According to r2SCAN+rVV10, the (101) surface plane of Bi₂SeS₂ (Immm, #71) (terminated by a half layer of Se over S) has a tensile surface stress averaged over directions of 0.1 N/m.

At the r2SCAN with HSE06 band edges level, Zn in an interstitial position (Znᵢ) in anatase (titanium dioxide) (in the growth that favours it most) (remark: further charges may be stable) shows a formation energy with Fermi level at valence band top (charge +2) of -5.54 eV, a formation energy with Fermi level at valence band top (charge +1) of -1.91 eV and a formation energy with Fermi level at valence band top (charge 0) of 1.72 eV.

At the r2SCAN level, the (001) surface plane of GaPdHo (Pnma, #62) (terminated by Ho over Pd) shows a work function of 3.26 eV.

According to r2SCAN+rVV10 with HSE06 band edges, Li on Cd's site in HgCdTeSe (R3m) (in the growth that favours it most) has a formation energy with Fermi level in mid gap of 0.17 eV.

According to r2SCAN, the (001) surface plane of marcasite-type ruthenium diantimonide (terminated by RuSb₂ over RuSb₂) has an outer atoms move out from slab middle (Ru) of -0.15 Å and an outer atoms move out from slab middle (Sb) of -0.03 Å.

At the HSE06 level, a C-for-N substitution next to a Zn-for-Ga substitution (CN–ZnGa) in wurtzite gallium nitride (P6₃mc, #186) shows a metastable transition level above valence band (+1/0) of 0.05 eV, a metastable transition level below conduction band (+1/0) of 3.14 eV, a metastable transition level above valence band (0/-1) of 0.67 eV and a metastable transition level below conduction band (0/-1) of 2.52 eV.

At the r2SCAN level, the (011) surface plane of AlCo₂Ho₆ (Immm, #71) (terminated by a half layer of Al over Ho) shows a surface energy of 1.24 J/m2.

At the r2SCAN level, the (11-20) surface of Fe3Co2Al3 (R3m) (ending in Fe3Co2Al3 over Fe3Co2Al3) shows a surface energy of 2.15 J/m2.